DFT results

Calculations on B trapped at a vacancy of O in IrO2 (P42/mnm) (B next to 3 O, host Ir displaced off the lattice sites, including the vacancy's formation, B taken from B2H6 with release of H2, removed O referred to the pure element) with PBEsol on rescaled r2SCAN geometries (remark: not checked against measurements) yield a solution energy without ZPE correction of 2.63 eV and a zero-point-corrected dissolution energy (zero-point term from r²SCAN) of 2.32 eV.